We ran rev-vdW-DF2 on a 6-atom Mn cluster on monolayer MoTe2 (lowest form found, unreacted with the surface) (remark: the same calculation in r2SCAN+rVV10 missed its lab check; an atom lies within the surface; includes the cost of raising sunken adatoms to the surface; rests on an intact structure that is metastable against reacting with the surface; the program warned about an electronic state; its magnetic state differs between methods) and found that its adatom detachment energy (one atom, final state an isolated adatom) is -0.92 eV.